Computed values

Task: estimate the r²SCAN result for BaBiO$_6$PbTa (space group R3, rhombohedral).
Answer: formation energy from the elements -2.3 eV per atom

Task: estimate the BEEF-vdW result for PbInBr3 (space group R-3).
Answer: formation energy from the elements -0.9 eV per atom

Q: What does r2SCAN+rVV10 give for AgSb2Se3Br (space group P21/m)?
A: The formation energy from the elements is -0.3 eV per atom.

Q: What does r2SCAN+rVV10 give for SrZnBr4 (space group I41/a)?
A: The formation energy from the elements is -1.7 eV per atom.

Task: estimate the PBEsol result for Hf$_2$ReRh (space group Fm$\bar{3}$m, cubic).
Answer: formation energy from the elements -0.7 eV per atom

Task: estimate the HSE06+D3 result for BrInSb$_2$Se$_4$ (space group C2/m, monoclinic).
Answer: formation energy from the elements -0.5 eV per atom

Q: What does r²SCAN give for C$_2$ReSc (space group P6$_3$/mmc, hexagonal)?
A: The formation energy from the elements is -0.4 eV per atom.

Task: estimate the r²SCAN result for delta-terbium disilicate (space group Pnma, orthorhombic).
Answer: formation energy from the elements -3.5 eV per atom

Q: What does r²SCAN give for CaCl2-type calcium bromide?
A: The formation energy from the elements is -2.3 eV per atom.
In the lab, it shows a formation enthalpy of -682.8 kJ/mol.

Q: What does r2SCAN+rVV10 give for Bi$_3$SbTh$_5$ (space group P6$_3$/mcm, hexagonal)?
A: The formation energy from the elements is -0.8 eV per atom.

Task: estimate the r²SCAN result for AgIP$_8$ (space group P2$_1$/m, monoclinic).
Answer: formation energy from the elements -0.1 eV per atom

Q: What does HSE06+D3 give for AsPtSb (space group P2$_1$3, cubic)?
A: The formation energy from the elements is -0.6 eV per atom.